Relaxed structures from a DFT study of B on Ga's site at the coherent twin boundary on (111) in GaP (F-43m); a rotation twin

They can include metastable forms, forms that only their symmetry keeps from distorting, and reference structures, such as a clean host or a free molecule. Many lattices were held, and may come from another functional. Learned potentials proposed many of the starting structures, and made any amorphous part.

A periodic cell with the fault and a point defect at one site (1 B, 143 Ga and 144 P atoms), relaxed in r2SCAN:
288
Lattice="11.5961 -6.695 0 0 13.3901 0 0 0 37.8991" pbc="T T T"
P 5.801 -3.35 2.364
P 9.664 -3.349 2.363
P 0.002 -0.001 2.361
P 3.867 -0.002 2.36
P 7.733 -0.001 2.361
P 1.934 3.347 2.36
P 5.801 3.347 2.361
P 9.667 3.346 2.363
P 0.001 6.695 2.364
P 3.867 6.694 2.36
P 7.734 6.695 2.363
P 1.934 10.04 2.363
Ga 7.733 -4.464 3.161
Ga 1.935 -1.118 3.152
Ga 5.801 -1.117 3.152
Ga 9.665 -1.116 3.154
Ga 0.002 2.231 3.152
Ga 3.868 2.231 3.15
Ga 7.734 2.231 3.152
Ga 1.935 5.578 3.152
Ga 5.801 5.579 3.152
Ga 9.666 5.579 3.154
Ga 0.002 8.926 3.161
Ga 3.868 8.925 3.154
P 7.734 -4.465 5.534
P 1.936 -1.118 5.52
P 5.801 -1.118 5.521
P 9.665 -1.117 5.524
P 0.002 2.231 5.52
P 3.868 2.23 5.519
P 7.734 2.23 5.52
P 1.935 5.578 5.52
P 5.802 5.578 5.52
P 9.667 5.578 5.524
P 0.003 8.925 5.534
P 3.868 8.924 5.524
Ga 9.671 -5.582 6.32
Ga 3.868 -2.233 6.312
Ga 7.733 -2.229 6.32
Ga 1.935 1.114 6.308
Ga 5.802 1.114 6.308
Ga 9.663 1.113 6.32
Ga 0.003 4.462 6.312
Ga 3.869 4.462 6.308
Ga 7.734 4.462 6.312
Ga 1.939 7.807 6.32
Ga 5.798 7.807 6.32
Ga 0.004 11.161 6.32
P 9.676 -5.582 8.69
P 3.869 -2.234 8.679
P 7.731 -2.225 8.69
P 1.939 1.116 8.674
P 5.798 1.116 8.675
P 9.657 1.113 8.69
P 0.003 4.462 8.679
P 3.869 4.458 8.675
P 7.735 4.462 8.679
P 1.942 7.802 8.69
P 5.796 7.802 8.69
P 0.007 11.165 8.69
Ga 9.664 -3.346 9.475
Ga 0.021 0.008 9.501
Ga 3.869 0 9.469
Ga 7.717 0.008 9.502
Ga 1.938 3.345 9.47
Ga 5.8 3.345 9.47
Ga 9.67 3.349 9.475
Ga -0.001 6.694 9.475
Ga 3.869 6.674 9.502
Ga 7.738 6.694 9.475
Ga 1.937 10.037 9.475
Ga 5.8 10.037 9.475
P 3.868 -0.003 11.847
P 1.934 3.347 11.848
P 5.802 3.347 11.848
P 9.66 -3.342 11.852
P 0.041 0.021 11.893
P 7.695 0.021 11.894
P 11.589 0.001 11.853
P 9.673 3.353 11.853
P 3.868 6.649 11.894
P 7.743 6.696 11.852
P 1.938 10.032 11.853
P 5.798 10.032 11.852
Ga 9.677 -5.576 12.643
Ga 7.723 -2.226 12.643
Ga 9.655 1.119 12.643
Ga 0.001 4.463 12.636
Ga 7.735 4.463 12.636
Ga 1.936 7.797 12.643
Ga 5.799 7.797 12.643
Ga 0.012 11.164 12.643
Ga 3.868 11.154 12.636
Ga 1.986 1.144 12.701
Ga 5.749 1.144 12.701
Ga 3.868 4.402 12.701
P 9.711 -5.562 15.004
P 7.694 -2.201 15.005
P 11.591 -2.229 14.998
P 9.618 1.132 15.005
P 7.739 4.467 14.997
P 1.942 7.761 15.005
P 5.791 7.761 15.005
P 3.867 11.15 14.998
P 0.04 11.19 15.005
P 2.174 1.253 15.094
P 5.56 1.253 15.094
P 3.866 4.186 15.093
Ga 7.732 -4.464 15.78
Ga 9.652 -1.109 15.779
Ga 1.984 -1.049 15.785
Ga 5.749 -1.049 15.785
Ga 0.085 2.24 15.785
B 3.867 2.231 15.782
Ga 7.648 2.241 15.785
Ga 1.967 5.501 15.785
Ga 5.765 5.501 15.785
Ga 9.677 5.586 15.779
Ga 0.001 8.926 15.78
Ga 3.866 8.911 15.779
P 3.865 2.232 17.849
P 7.73 -4.463 18.142
P 1.933 -1.113 18.143
P 5.797 -1.114 18.143
P 9.661 -1.115 18.144
P 0.002 2.231 18.143
P 7.728 2.231 18.143
P 1.934 5.577 18.143
P 5.796 5.577 18.143
P 9.665 5.58 18.144
P 0 8.927 18.142
P 3.865 8.924 18.144
Ga 5.796 -3.347 18.927
Ga 9.664 -3.347 18.927
Ga 0.001 0.001 18.931
Ga 3.864 0.045 18.852
Ga 7.728 0.001 18.931
Ga 1.971 3.325 18.852
Ga 5.759 3.325 18.852
Ga 9.662 3.348 18.927
Ga -0.001 6.694 18.927
Ga 3.864 6.693 18.931
Ga 7.73 6.694 18.927
Ga 1.933 10.043 18.927
P 3.863 0.029 21.238
P 1.954 3.334 21.238
P 5.772 3.334 21.238
P 11.594 -6.694 21.296
P 5.797 -3.343 21.292
P 9.664 -3.35 21.292
P 7.728 0.001 21.296
P 9.659 3.345 21.292
P 0.001 6.695 21.292
P 3.863 6.695 21.296
P 7.725 6.695 21.291
P 1.929 10.047 21.292
Ga 3.863 -2.209 22.051
Ga 7.731 -2.231 22.082
Ga 1.936 1.12 22.069
Ga 5.79 1.12 22.069
Ga 9.662 1.114 22.082
Ga 0.017 4.453 22.052
Ga 3.863 4.457 22.069
Ga 7.709 4.453 22.051
Ga 11.59 4.464 22.082
Ga 1.932 7.814 22.082
Ga 5.794 7.814 22.082
Ga 9.66 7.809 22.082
P 3.862 -2.219 24.427
P 7.729 -2.231 24.449
P 1.932 1.118 24.439
P 5.792 1.118 24.438
P 9.661 1.116 24.449
P 0.006 4.459 24.428
P 3.862 4.461 24.438
P 7.718 4.459 24.427
P 11.591 4.464 24.448
P 1.93 7.813 24.449
P 5.794 7.814 24.448
P 9.659 7.811 24.449
Ga 7.727 -4.462 25.239
Ga 1.93 -1.112 25.232
Ga 5.794 -1.112 25.232
Ga 9.668 -1.119 25.228
Ga -0.001 2.232 25.232
Ga 3.862 2.233 25.235
Ga 7.725 2.232 25.232
Ga 11.593 2.233 25.239
Ga 1.931 5.578 25.232
Ga 5.793 5.578 25.231
Ga 9.652 5.576 25.228
Ga 3.862 8.937 25.228
P 7.727 -4.462 27.605
P 11.594 -4.462 27.6
P 1.93 -1.114 27.6
P 5.794 -1.114 27.6
P 9.664 -1.117 27.598
P 3.862 2.233 27.603
P 7.726 2.233 27.6
P 11.593 2.233 27.605
P 1.93 5.58 27.6
P 5.794 5.58 27.6
P 9.656 5.578 27.598
P 3.862 8.932 27.598
Ga 5.794 -3.345 28.398
Ga 9.661 -3.347 28.398
Ga 3.862 0.001 28.399
Ga 7.729 0 28.394
Ga 11.594 0 28.398
Ga 1.929 3.348 28.399
Ga 5.794 3.349 28.399
Ga 9.659 3.348 28.398
Ga 3.862 6.698 28.394
Ga 7.726 6.695 28.398
Ga 11.591 6.695 28.394
Ga 1.929 10.045 28.398
P 11.593 -6.694 30.776
P 5.795 -3.346 30.779
P 9.661 -3.347 30.779
P 3.863 0.001 30.779
P 7.729 0.001 30.776
P 11.594 0.001 30.779
P 1.93 3.349 30.779
P 5.796 3.349 30.779
P 9.661 3.349 30.779
P 3.863 6.697 30.776
P 7.728 6.696 30.779
P 1.93 10.044 30.779
Ga 7.728 -4.462 31.571
Ga 11.594 -4.463 31.571
Ga 1.93 -1.115 31.571
Ga 5.796 -1.114 31.571
Ga 9.661 -1.115 31.572
Ga 3.863 2.233 31.572
Ga 7.729 2.232 31.571
Ga 11.594 2.233 31.571
Ga 1.931 5.581 31.571
Ga 5.795 5.581 31.571
Ga 9.661 5.58 31.572
Ga 3.863 8.928 31.572
P 7.73 -4.463 33.939
P 11.595 -4.463 33.939
P 1.932 -1.116 33.939
P 5.797 -1.115 33.939
P 9.662 -1.115 33.94
P 3.864 2.232 33.94
P 7.73 2.232 33.939
P 11.595 2.232 33.939
P 1.932 5.58 33.939
P 5.797 5.58 33.939
P 9.662 5.58 33.94
P 3.864 8.927 33.94
Ga 9.663 -5.579 34.731
Ga 3.865 -2.232 34.731
Ga 7.73 -2.232 34.731
Ga 1.932 1.116 34.73
Ga 5.797 1.116 34.731
Ga 9.663 1.116 34.731
Ga -0.001 4.464 34.731
Ga 3.865 4.464 34.73
Ga 7.73 4.464 34.731
Ga 1.931 7.811 34.731
Ga 5.797 7.811 34.731
Ga -0.001 11.159 34.731
P 9.664 -5.579 37.1
P 3.866 -2.233 37.101
P 7.731 -2.232 37.1
P 1.933 1.115 37.099
P 5.798 1.116 37.099
P 9.664 1.116 37.1
P 0 4.464 37.101
P 3.866 4.463 37.099
P 7.732 4.463 37.101
P 1.933 7.81 37.1
P 5.799 7.81 37.1
P 0.001 11.158 37.1
Ga 5.799 -3.349 37.893
Ga 9.663 -3.348 37.892
Ga 0.001 0 37.891
Ga 3.866 -0.001 37.89
Ga 7.731 0 37.891
Ga 1.933 3.347 37.89
Ga 5.799 3.347 37.891
Ga 9.665 3.347 37.892
Ga 0 6.695 37.893
Ga 3.866 6.695 37.89
Ga 7.732 6.695 37.892
Ga 1.933 10.041 37.892

A periodic cell with the fault and a point defect at one site (1 B, 143 Ga and 144 P atoms), relaxed in r2SCAN:
288
Lattice="11.5961 -6.695 0 0 13.3901 0 0 0 37.8991" pbc="T T T"
Ga 5.795 -3.333 0.003
Ga 9.673 -3.348 0.004
Ga 9.652 3.347 0.003
Ga 0.008 6.691 0.003
Ga 7.72 6.691 0.003
Ga 1.933 10.058 0.003
Ga 3.864 0.063 0.063
Ga 1.983 3.321 0.063
Ga 5.746 3.321 0.063
P 9.71 -3.363 2.366
P 5.79 -3.296 2.366
P 7.738 -0.002 2.358
P 9.617 3.332 2.366
P 0.038 6.666 2.366
P 3.865 6.706 2.358
P 7.692 6.666 2.366
P 11.589 6.693 2.358
P 1.941 10.094 2.366
P 3.865 0.28 2.456
P 2.172 3.211 2.456
P 5.558 3.211 2.456
Ga 7.731 -4.461 3.142
Ga 9.677 -1.121 3.141
Ga 1.966 -1.036 3.147
Ga 5.765 -1.036 3.146
Ga 0.084 2.224 3.147
B 3.865 2.235 3.146
Ga 7.647 2.224 3.147
Ga 1.983 5.514 3.147
Ga 5.747 5.514 3.147
Ga 9.65 5.574 3.141
Ga 0 8.929 3.142
Ga 3.866 8.944 3.141
P 3.866 2.232 5.213
P 7.731 -4.463 5.505
P 1.935 -1.113 5.505
P 5.798 -1.113 5.505
P 9.666 -1.116 5.506
P 0.003 2.232 5.505
P 7.729 2.232 5.505
P 1.935 5.578 5.505
P 5.798 5.577 5.505
P 9.662 5.578 5.506
P 0.001 8.927 5.505
P 3.867 8.929 5.506
Ga 1.972 1.138 6.215
Ga 5.76 1.139 6.215
Ga 3.866 4.419 6.215
Ga 9.665 -5.58 6.289
Ga 3.867 -2.229 6.291
Ga 7.732 -2.23 6.289
Ga 9.664 1.115 6.289
Ga 0.003 4.463 6.291
Ga 7.73 4.462 6.291
Ga 1.935 7.811 6.289
Ga 5.798 7.811 6.289
Ga 0.001 11.16 6.289
P 1.958 1.128 8.601
P 5.776 1.128 8.601
P 3.867 4.434 8.601
P 9.667 -5.578 8.652
P 3.867 -2.232 8.655
P 7.729 -2.233 8.652
P 9.663 1.117 8.652
P 0.002 4.461 8.655
P 7.732 4.461 8.655
P 1.933 7.806 8.652
P 5.801 7.806 8.652
P 0.005 11.157 8.652
Ga 9.665 -3.346 9.447
Ga 0.02 0.009 9.417
Ga 3.867 0.005 9.435
Ga 7.714 0.009 9.418
Ga 11.595 -0.003 9.447
Ga 1.94 3.343 9.435
Ga 5.794 3.343 9.435
Ga 9.666 3.349 9.447
Ga 3.867 6.672 9.418
Ga 7.736 6.692 9.447
Ga 1.937 10.039 9.447
Ga 5.797 10.039 9.447
P 9.664 -3.349 11.825
P 0.01 0.001 11.805
P 3.867 -0.001 11.816
P 7.724 0.002 11.805
P 1.936 3.343 11.816
P 5.798 3.343 11.816
P 9.666 3.346 11.825
P -0.001 6.691 11.825
P 3.867 6.682 11.805
P 7.735 6.692 11.825
P 1.936 10.037 11.825
P 5.799 10.037 11.825
Ga 9.671 -5.583 12.61
Ga 3.867 -2.233 12.613
Ga 7.73 -2.23 12.61
Ga 1.936 1.114 12.613
Ga 5.797 1.114 12.613
Ga 9.659 1.112 12.61
Ga 0.003 4.459 12.613
Ga 3.867 4.457 12.613
Ga 7.731 4.459 12.613
Ga 1.938 7.802 12.61
Ga 5.796 7.802 12.61
Ga 0.004 11.16 12.61
P 7.732 -2.233 14.978
P 1.935 1.112 14.98
P 5.799 1.112 14.981
P 9.663 1.111 14.978
P 0.003 4.459 14.981
P 3.867 4.459 14.98
P 7.731 4.459 14.981
P 1.936 7.805 14.978
P 5.798 7.805 14.978
P 9.667 7.806 14.978
P 0.002 11.157 14.978
P 3.867 11.156 14.981
Ga 5.8 -1.119 15.772
Ga 9.665 -1.12 15.77
Ga 0.002 2.227 15.772
Ga 3.867 2.228 15.772
Ga 7.732 2.227 15.772
Ga 1.935 5.575 15.772
Ga 5.799 5.575 15.772
Ga 9.665 5.575 15.771
Ga 0.001 8.923 15.765
Ga 3.867 8.923 15.77
Ga 7.732 8.923 15.765
Ga 1.934 12.271 15.772
P 5.799 -1.119 18.141
P 9.664 -1.12 18.14
P 0.001 2.228 18.141
P 3.866 2.228 18.141
P 7.732 2.228 18.141
P 1.934 5.575 18.141
P 5.799 5.575 18.141
P 9.664 5.575 18.14
P 0.001 8.923 18.136
P 3.866 8.923 18.14
P 7.732 8.923 18.136
P 1.934 12.271 18.141
Ga 9.664 -3.351 18.931
Ga 3.866 -0.004 18.932
Ga 7.732 -0.004 18.932
Ga 1.933 3.344 18.932
Ga 5.799 3.344 18.932
Ga 9.665 3.344 18.931
Ga 0.001 6.692 18.931
Ga 3.866 6.692 18.932
Ga 7.732 6.692 18.931
Ga 1.933 10.039 18.931
Ga 5.799 10.038 18.931
Ga 0.001 13.386 18.932
P 9.663 -3.35 21.3
P 3.865 -0.003 21.301
P 7.731 -0.003 21.301
P 1.933 3.345 21.301
P 5.798 3.345 21.301
P 9.664 3.345 21.3
P 0 6.693 21.3
P 3.865 6.693 21.301
P 7.731 6.693 21.3
P 1.933 10.04 21.3
P 5.798 10.04 21.3
P 0 13.388 21.301
Ga 7.731 -2.234 22.092
Ga 1.932 1.113 22.093
Ga 5.798 1.113 22.093
Ga 9.664 1.114 22.092
Ga 0 4.461 22.093
Ga 3.865 4.461 22.093
Ga 7.731 4.461 22.093
Ga 1.932 7.808 22.092
Ga 5.798 7.808 22.092
Ga 9.663 7.809 22.092
Ga 0 11.156 22.092
Ga 3.865 11.156 22.093
P 9.662 -5.58 24.462
P 3.865 -2.232 24.462
P 7.73 -2.232 24.462
P 1.932 1.115 24.462
P 5.797 1.115 24.462
P 9.663 1.115 24.461
P -0.001 4.462 24.462
P 3.864 4.463 24.462
P 7.73 4.463 24.462
P 1.932 7.81 24.462
P 5.797 7.81 24.462
P -0.001 11.157 24.462
Ga 7.73 -4.464 25.253
Ga 1.931 -1.116 25.254
Ga 5.798 -1.116 25.254
Ga 9.662 -1.116 25.253
Ga -0.001 2.23 25.254
Ga 3.865 2.231 25.253
Ga 7.73 2.231 25.254
Ga 1.932 5.579 25.254
Ga 5.797 5.579 25.254
Ga 9.663 5.579 25.253
Ga -0.001 8.926 25.253
Ga 3.865 8.926 25.253
P 7.729 -4.462 27.621
P 11.594 -4.464 27.622
P 1.93 -1.114 27.622
P 5.798 -1.114 27.622
P 9.662 -1.115 27.621
P 3.864 2.233 27.621
P 7.729 2.232 27.622
P 11.595 2.233 27.621
P 1.932 5.581 27.622
P 5.795 5.581 27.622
P 9.662 5.581 27.621
P 3.864 8.928 27.621
Ga 5.796 -3.346 28.417
Ga 9.662 -3.346 28.417
Ga 3.864 0.001 28.417
Ga 7.731 0 28.422
Ga 11.594 0.001 28.417
Ga 1.931 3.349 28.417
Ga 5.797 3.349 28.417
Ga 9.661 3.349 28.417
Ga 3.864 6.698 28.422
Ga 7.729 6.696 28.417
Ga 11.593 6.695 28.423
Ga 1.931 10.044 28.417
P 5.796 -3.344 30.798
P 9.662 -3.345 30.798
P 3.863 0.002 30.797
P 7.733 0.001 30.805
P 11.595 0.003 30.798
P 1.93 3.351 30.798
P 5.797 3.351 30.798
P 9.661 3.35 30.798
P 3.864 6.703 30.805
P 7.728 6.698 30.798
P 11.59 6.696 30.806
P 1.931 10.046 30.798
Ga 7.729 -4.46 31.588
Ga 11.594 -4.46 31.592
Ga 1.931 -1.113 31.592
Ga 5.796 -1.113 31.592
Ga 9.668 -1.116 31.6
Ga 3.864 2.235 31.587
Ga 7.729 2.235 31.592
Ga 11.594 2.235 31.589
Ga 1.93 5.582 31.592
Ga 5.797 5.582 31.592
Ga 9.655 5.578 31.6
Ga 3.864 8.937 31.6
P 7.729 -4.46 33.954
P 11.593 -4.462 33.96
P 1.928 -1.112 33.96
P 5.798 -1.112 33.96
P 9.676 -1.121 33.971
P 3.863 2.235 33.953
P 7.73 2.233 33.96
P 11.594 2.235 33.954
P 1.932 5.585 33.96
P 5.795 5.585 33.96
P 9.646 5.574 33.971
P 3.863 8.948 33.971
Ga 7.734 -2.229 34.746
Ga 1.932 1.12 34.743
Ga 5.795 1.12 34.743
Ga 9.665 1.116 34.746
Ga 3.864 4.466 34.743
Ga 11.589 4.466 34.747
Ga 1.933 7.82 34.746
Ga 5.795 7.82 34.746
Ga 9.658 7.81 34.747
Ga 3.864 -2.206 34.775
Ga 0.017 4.456 34.775
Ga 7.71 4.456 34.775
P 7.738 -2.231 37.112
P 1.931 1.119 37.11
P 5.798 1.119 37.11
P 9.669 1.114 37.113
P 3.864 4.468 37.11
P 11.587 4.464 37.113
P 1.933 7.823 37.112
P 5.795 7.823 37.112
P 9.655 7.809 37.113
P 3.864 -2.185 37.155
P 0.036 4.445 37.155
P 7.692 4.445 37.155
Ga 11.593 -6.693 37.894
Ga 7.732 0.002 37.893
Ga 3.864 6.701 37.893

A periodic cell with the fault and a point defect at one site (1 B, 143 Ga and 144 P atoms), relaxed in r2SCAN:
288
Lattice="11.5961 -6.695 0 0 13.3901 0 0 0 37.8991" pbc="T T T"
P 0 0.001 2.055
P 9.664 -3.349 2.349
P 3.863 0.001 2.349
P 7.731 0.001 2.349
P 1.932 3.346 2.349
P 9.665 3.35 2.35
P 3.865 6.696 2.349
P 7.733 6.696 2.35
P 1.931 10.045 2.349
P 5.8 -3.348 2.35
P 5.796 3.347 2.35
P 0 6.698 2.35
Ga 7.733 -4.464 3.137
Ga 1.894 -1.093 3.058
Ga 5.797 -1.116 3.133
Ga 9.665 -1.115 3.133
Ga 0 2.187 3.058
Ga 3.864 2.231 3.137
Ga 7.73 2.234 3.133
Ga 1.932 5.579 3.133
Ga 5.799 5.579 3.133
Ga 9.703 5.602 3.058
Ga 0 8.929 3.137
Ga 3.866 8.929 3.133
P 1.909 -1.102 5.445
P 0 2.204 5.445
P 9.688 5.593 5.445
P 7.731 -4.463 5.502
P 5.796 -1.113 5.498
P 9.662 -1.119 5.498
P 3.865 2.231 5.502
P 7.735 2.233 5.498
P 1.934 5.576 5.498
P 5.801 5.582 5.498
P 0 8.928 5.502
P 3.862 8.928 5.498
Ga 9.669 -5.582 6.275
Ga 3.846 -2.22 6.258
Ga 7.728 -2.232 6.288
Ga 1.927 1.113 6.275
Ga 5.8 1.119 6.288
Ga 9.666 1.114 6.288
Ga 0 4.441 6.258
Ga 3.869 4.463 6.288
Ga 7.75 4.475 6.258
Ga 1.931 7.808 6.288
Ga 5.797 7.814 6.288
Ga 0 11.165 6.275
P 9.666 -5.581 8.643
P 3.856 -2.226 8.633
P 1.93 1.114 8.643
P 0 4.452 8.633
P 7.741 4.469 8.633
P 0 11.161 8.643
P 7.729 -2.231 8.653
P 5.799 1.117 8.653
P 9.664 1.114 8.653
P 3.867 4.464 8.653
P 1.932 7.809 8.653
P 5.797 7.812 8.653
Ga 9.664 -3.35 9.442
Ga 5.791 -3.343 9.438
Ga 0 0 9.446
Ga 3.863 0.001 9.442
Ga 7.731 0 9.448
Ga 1.932 3.345 9.442
Ga 9.666 3.349 9.442
Ga 5.806 3.352 9.438
Ga 0 6.686 9.438
Ga 3.866 6.695 9.448
Ga 7.734 6.696 9.442
Ga 1.931 10.044 9.442
P 5.795 -3.346 11.821
P 9.664 -3.349 11.823
P 0 0 11.826
P 3.865 0 11.823
P 7.731 -0.001 11.827
P 1.933 3.346 11.823
P 5.802 3.349 11.82
P 9.664 3.347 11.823
P 0 6.69 11.821
P 3.866 6.694 11.827
P 7.732 6.695 11.823
P 1.932 10.042 11.823
Ga 9.663 -5.58 12.618
Ga 3.864 -2.231 12.618
Ga 7.73 -2.234 12.615
Ga 1.933 1.115 12.618
Ga 5.798 1.117 12.616
Ga 9.665 1.114 12.616
Ga 0 4.461 12.617
Ga 3.867 4.461 12.616
Ga 7.733 4.463 12.618
Ga 1.931 7.809 12.616
Ga 5.799 7.812 12.616
Ga 0 11.158 12.618
P 9.663 -5.579 14.985
P 3.865 -2.232 14.985
P 7.731 -2.233 14.984
P 1.933 1.115 14.985
P 5.798 1.116 14.984
P 9.664 1.115 14.984
P 0 4.462 14.985
P 3.866 4.462 14.984
P 7.731 4.463 14.985
P 1.932 7.81 14.984
P 5.799 7.811 14.984
P 0 11.158 14.985
Ga 7.731 -4.464 15.776
Ga 1.932 -1.116 15.776
Ga 5.798 -1.116 15.775
Ga 9.664 -1.117 15.775
Ga 0 2.231 15.776
Ga 3.866 2.231 15.776
Ga 7.731 2.231 15.775
Ga 1.933 5.579 15.775
Ga 5.798 5.579 15.775
Ga 9.664 5.579 15.776
Ga 0 8.926 15.776
Ga 3.865 8.926 15.775
P 7.731 -4.464 18.145
P 1.933 -1.116 18.146
P 5.798 -1.116 18.145
P 9.664 -1.116 18.145
P 0 2.231 18.145
P 3.865 2.231 18.145
P 7.731 2.231 18.145
P 1.933 5.579 18.145
P 5.798 5.579 18.144
P 9.663 5.579 18.145
P 0 8.926 18.145
P 3.866 8.926 18.145
Ga 5.798 -3.348 18.937
Ga 9.663 -3.348 18.936
Ga 0 -0.001 18.937
Ga 3.866 -0.001 18.936
Ga 7.731 -0.001 18.936
Ga 1.933 3.347 18.936
Ga 5.798 3.347 18.937
Ga 9.663 3.347 18.936
Ga 0 6.695 18.937
Ga 3.865 6.695 18.936
Ga 7.73 6.694 18.936
Ga 1.933 10.042 18.937
P 5.799 -3.348 21.306
P 9.663 -3.347 21.306
P 0 0 21.306
P 3.866 0 21.306
P 7.731 0 21.306
P 1.933 3.348 21.306
P 5.798 3.347 21.306
P 9.663 3.347 21.306
P 0 6.696 21.306
P 3.865 6.695 21.306
P 7.731 6.695 21.306
P 1.933 10.042 21.306
Ga 9.663 -5.579 22.097
Ga 3.866 -2.232 22.097
Ga 7.731 -2.231 22.099
Ga 1.933 1.116 22.097
Ga 5.798 1.115 22.098
Ga 9.663 1.116 22.099
Ga 0 4.464 22.097
Ga 3.865 4.464 22.098
Ga 7.73 4.463 22.097
Ga 1.933 7.811 22.099
Ga 5.798 7.81 22.098
Ga 0 11.158 22.097
P 9.664 -5.579 24.466
P 3.866 -2.231 24.466
P 7.732 -2.231 24.468
P 1.933 1.116 24.466
P 5.798 1.115 24.468
P 9.663 1.117 24.468
P 0 4.464 24.466
P 3.865 4.464 24.468
P 7.731 4.464 24.466
P 1.934 7.812 24.468
P 5.798 7.81 24.468
P 0 11.159 24.466
Ga 7.731 -4.463 25.257
Ga 1.933 -1.116 25.257
Ga 5.798 -1.117 25.26
Ga 9.665 -1.115 25.26
Ga 0 2.232 25.257
Ga 3.865 2.232 25.257
Ga 7.73 2.233 25.26
Ga 1.931 5.58 25.26
Ga 5.798 5.578 25.26
Ga 9.663 5.579 25.257
Ga 0 8.927 25.258
Ga 3.867 8.928 25.26
P 7.733 -4.464 27.625
P 1.934 -1.116 27.625
P 5.799 -1.119 27.629
P 9.667 -1.114 27.629
P 0.001 2.233 27.625
P 3.864 2.231 27.625
P 7.729 2.234 27.629
P 1.931 5.581 27.629
P 5.799 5.576 27.629
P 9.663 5.579 27.625
P 0.001 8.929 27.625
P 3.869 8.929 27.629
Ga 5.805 -3.35 28.431
Ga 9.664 -3.348 28.423
Ga 0 0 28.417
Ga 3.866 0 28.423
Ga 7.731 0 28.42
Ga 1.933 3.347 28.423
Ga 5.792 3.344 28.431
Ga 9.664 3.348 28.424
Ga 0 6.702 28.431
Ga 3.866 6.695 28.42
Ga 7.731 6.695 28.423
Ga 1.933 10.043 28.423
P 5.814 -3.355 30.815
P 9.666 -3.344 30.804
P 0.001 0.001 30.796
P 3.867 -0.002 30.804
P 7.731 0.001 30.799
P 5.783 3.339 30.815
P 9.661 3.349 30.804
P 1.932 3.351 30.804
P 0.001 6.714 30.815
P 3.866 6.696 30.799
P 7.73 6.693 30.804
P 1.936 10.044 30.804
Ga 7.751 -4.473 31.62
Ga 1.932 -1.114 31.59
Ga 5.803 -1.119 31.593
Ga 9.666 -1.109 31.593
Ga 0.001 2.231 31.589
Ga 3.847 2.221 31.62
Ga 7.726 2.232 31.593
Ga 1.932 5.586 31.593
Ga 5.795 5.576 31.593
Ga 9.665 5.581 31.59
Ga 3.872 8.927 31.593
Ga 0.001 8.95 31.621
P 7.769 -4.484 33.999
P 1.934 -1.115 33.955
P 5.805 -1.121 33.957
P 9.666 -1.106 33.957
P 0 2.234 33.954
P 3.828 2.211 33.999
P 7.723 2.23 33.957
P 1.932 5.589 33.957
P 5.792 5.574 33.957
P 9.663 5.58 33.955
P 3.874 8.925 33.957
P 0.001 8.971 34
Ga 3.868 -2.232 34.738
Ga 7.74 -2.238 34.747
Ga 5.788 1.113 34.747
Ga 9.666 1.128 34.747
Ga 0.001 4.467 34.738
Ga 3.857 4.457 34.747
Ga 7.729 4.463 34.738
Ga 1.932 7.823 34.747
Ga 5.809 7.808 34.747
Ga 9.715 -5.607 34.806
Ga 1.882 1.088 34.806
Ga 0.001 11.219 34.807
P 7.769 -2.262 37.109
P 3.873 -2.235 37.102
P 5.752 1.099 37.109
P 9.672 1.166 37.11
P 3.827 4.433 37.109
P 0 4.472 37.101
P 7.724 4.46 37.102
P 5.845 7.795 37.109
P 1.925 7.86 37.109
P 9.902 -5.716 37.2
P 1.694 0.978 37.2
P 0 11.436 37.2
Ga 5.811 -3.354 37.885
Ga 9.714 -3.414 37.89
B 0 0.002 37.888
Ga 3.782 -0.009 37.89
Ga 7.731 0.001 37.885
Ga 1.883 3.281 37.89
Ga 5.785 3.341 37.885
Ga 9.697 3.426 37.89
Ga 0.001 6.711 37.885
Ga 3.866 6.696 37.885
Ga 7.814 6.686 37.89
Ga 1.9 10.12 37.89
